When Ir<sub>C</sub> in 4H-silicon carbide (4H crystal with 1E20 cm-3 defects of charge -1, Ir sitting off the k-type C lattice site, carrier-phonon scattering omitted, orientation-averaged) is calculated with HSE06 (partly with r²SCAN force constants) + T-matrix and Boltzmann transport (remark: the same calculation in r2SCAN missed its lab check on dopants that give free carriers; the defect's scattering is probably a little low; from a small supercell, whose images affect the defect strongly), the relative reduction in κ<sub>ph</sub> (300 K) is 76 % and the excess thermal resistivity at 300 K is 6.6 m K/kW.